DFT results

1. Sn2PtS4Se2, Sb substituting for Se in a sheet, 1 in 6: GGA-PBE unit-cell edge length a 3.729 Å, unit-cell parameter b 19.32 Å, thickness excluding van der Waals radii 3.228 Å, mean distance between the dopant and its 3 nearest neighbours 2.757 Å, relative variation of the area per atom 0.472 %
2. AlGa2InP4 (Amm2): r²SCAN volume 21.6 Å^3/atom